[r²SCAN] Hf3B2Bi (P63/mmc, #194): DOS at E_F = 0.26 per eV per atom
[r2SCAN+rVV10] C17H15NNiO5S (P-1): ΔE_hull = 205 meV/atom, atomisation energy per atom = 5.10 eV atom⁻¹, mass density = 1.68 g cm⁻³
[r²SCAN] Ti (Ibam, #72): C44 = 51.7 GPa, C55 = 62.4 GPa, C66 = 42.8 GPa
[r²SCAN] BaPtGa2 (Cmcm, #63): L* = 77, CIELAB red-green coordinate a* = -2, CIE b* = 15, CIELAB chroma C* = 16